With HSE06 hybrid DFT, we obtain for a neutral La-on-Mg antisite in MgLaGa2Al (space group I-4m2) (25-atom cell) an electronic density of states near the Fermi level (within about 0.4 eV) of 0.404 states/eV per atom.

With r2SCAN+rVV10, we obtain for aluminum incorporated on the chromium sublattice in 2H-chromium disulfide (1 in 8) (remark: doubtful: it relaxed to a cell whose proportions differ from the given one's by over 8%) a calculated occupied-unoccupied gap of 0.000 eV.

Calculations on the (110) surface of Sc3CoIn2 (space group P4/mmm) (6.7 Å film) with r2SCAN+rVV10 yield a net spin moment of 0.05 Bohr magnetons per atom.

Calculations on the ScHf2N3 (10-10) surface (space group P-3m1, trigonal) (5.5 Å film) with r2SCAN meta-GGA yield a workfunction of 4.22 eV.

With r2SCAN meta-GGA, we obtain for copper incorporated on the platinum sublattice in Cr3Si-type V3Pt (1 in 8) a substitution energy of 2.00 eV.

Calculations on SrLaAgSTe2 (space group Cmcm) with DFT (PBEsol) yield an E_form of -1.41 eV atom⁻¹.

Calculations on bismuth incorporated on the selenium sublattice in lead diselenide (space group Pa-3, cubic) (1 in 16) with AM05 (remark: doubtful: it includes the strain energy of another functional's geometry) yield a substitution energy of 0.83 eV.

With HSE06 hybrid DFT, we obtain for BaVF6 (space group R-3m, rhombohedral) an average volume per atom of 14.3 Å3/atom.